We ran r2SCAN on Ba3Mg4Au4 in I-43m, cubic and found that its reflectivity (450 nm) is 63 %, its reflectivity (550 nm) is 60 %, its reflectivity (633 nm) is 64 % and its reflectivity (650 nm) is 65 %.
When Zr2CO in R-3m, rhombohedral is calculated with r2SCAN, the reflectivity (450 nm) is 43 %, the reflectivity (550 nm) is 64 %, the reflectivity (633 nm) is 71 % and the reflectivity (650 nm) is 72 %.
We ran r2SCAN on Hf2Pd2Zn3 in C2/m, monoclinic and found that its reflectivity (450 nm) is 48 %, its reflectivity (550 nm) is 52 %, its reflectivity (633 nm) is 58 % and its reflectivity (650 nm) is 59 %.
We ran r2SCAN+rVV10 on La6Bi2ON in Fm-3m, cubic and found that its reflectivity (450 nm) is 35 %, its reflectivity (550 nm) is 32 %, its reflectivity (633 nm) is 38 % and its reflectivity (650 nm) is 40 %.
When Pd5PtIn6 in Cmmm is calculated with r2SCAN, the reflectivity (450 nm) is 43 %, the reflectivity (550 nm) is 44 %, the reflectivity (633 nm) is 49 % and the reflectivity (650 nm) is 54 %.
We ran r2SCAN on ZrMo4 in I4/m, tetragonal and found that its reflectivity (450 nm) is 58 %, its reflectivity (550 nm) is 59 %, its reflectivity (633 nm) is 61 % and its reflectivity (650 nm) is 62 %.
When NbVPt6 in P4/mmm, tetragonal is calculated with r2SCAN, the reflectivity (450 nm) is 63 %, the reflectivity (550 nm) is 59 %, the reflectivity (633 nm) is 60 % and the reflectivity (650 nm) is 60 %.
We ran r2SCAN+rVV10 on La6BiAs2Se3 in C2/m, monoclinic and found that its reflectivity (450 nm) is 28 %, its reflectivity (550 nm) is 29 %, its reflectivity (633 nm) is 23 % and its reflectivity (650 nm) is 22 %.
We ran r2SCAN on SrLa2Si6 in P6/mmm, hexagonal and found that its reflectivity (450 nm) is 46 %, its reflectivity (550 nm) is 57 %, its reflectivity (633 nm) is 63 % and its reflectivity (650 nm) is 65 %.
We ran r2SCAN on YPd4Al3 in R-3m, rhombohedral and found that its reflectivity (450 nm) is 45 %, its reflectivity (550 nm) is 63 %, its reflectivity (633 nm) is 77 % and its reflectivity (650 nm) is 77 %.
When Sc4Cu3Au in Pmmm is calculated with r2SCAN, the reflectivity (450 nm) is 29 %, the reflectivity (550 nm) is 36 %, the reflectivity (633 nm) is 48 % and the reflectivity (650 nm) is 51 %.
When TiNiSi-type TbPdAl is calculated with r2SCAN, the reflectivity (450 nm) is 53 %, the reflectivity (550 nm) is 57 %, the reflectivity (633 nm) is 58 % and the reflectivity (650 nm) is 59 %.
We ran r2SCAN on Ti2Ni3Ir3 in Pmmm, orthorhombic and found that its reflectivity (450 nm) is 65 %, its reflectivity (550 nm) is 65 %, its reflectivity (633 nm) is 63 % and its reflectivity (650 nm) is 63 %.
When CsCmO3 in Pm-3m, cubic is calculated with r2SCAN, the reflectivity (450 nm) is 4 %, the reflectivity (550 nm) is 35 %, the reflectivity (633 nm) is 55 % and the reflectivity (650 nm) is 56 %.
We ran r2SCAN on TiNi2Ir in P4/mmm and found that its reflectivity (450 nm) is 68 %, its reflectivity (550 nm) is 68 %, its reflectivity (633 nm) is 67 % and its reflectivity (650 nm) is 66 %.
We ran r2SCAN on gamma''-NbNi3 in I4/mmm and found that its reflectivity (450 nm) is 63 %, its reflectivity (550 nm) is 61 %, its reflectivity (633 nm) is 59 % and its reflectivity (650 nm) is 58 %.
When Ru2Ir3 in P21/m, monoclinic is calculated with r2SCAN, the reflectivity (450 nm) is 72 %, the reflectivity (550 nm) is 67 %, the reflectivity (633 nm) is 63 % and the reflectivity (650 nm) is 64 %.
We ran r2SCAN on BaCa2LaAu in P4/mmm and found that its reflectivity (450 nm) is 55 %, its reflectivity (550 nm) is 58 %, its reflectivity (633 nm) is 59 % and its reflectivity (650 nm) is 59 %.
We ran r2SCAN on Sr3Pd2 in P4/mbm, tetragonal and found that its reflectivity (450 nm) is 44 %, its reflectivity (550 nm) is 49 %, its reflectivity (633 nm) is 50 % and its reflectivity (650 nm) is 51 %.
We ran r2SCAN on Ca3Ag2In in Cmmm, orthorhombic and found that its reflectivity (450 nm) is 43 %, its reflectivity (550 nm) is 50 %, its reflectivity (633 nm) is 69 % and its reflectivity (650 nm) is 70 %.
When RbNaPdSb2 in Cmcm, orthorhombic is calculated with r2SCAN+rVV10, the reflectivity (450 nm) is 42 %, the reflectivity (550 nm) is 55 %, the reflectivity (633 nm) is 55 % and the reflectivity (650 nm) is 54 %.
We ran r2SCAN on Mn3Fe in Cmcm, orthorhombic and found that its reflectivity (450 nm) is 56 %, its reflectivity (550 nm) is 56 %, its reflectivity (633 nm) is 57 % and its reflectivity (650 nm) is 57 %.
When Sr5Pt2Sn in I4/mcm, tetragonal is calculated with r2SCAN, the reflectivity (450 nm) is 42 %, the reflectivity (550 nm) is 46 %, the reflectivity (633 nm) is 47 % and the reflectivity (650 nm) is 47 %.
We ran r2SCAN on AgCu2SbSe4 in I-42m, tetragonal and found that its reflectivity (450 nm) is 36 %, its reflectivity (550 nm) is 31 %, its reflectivity (633 nm) is 30 % and its reflectivity (650 nm) is 29 %.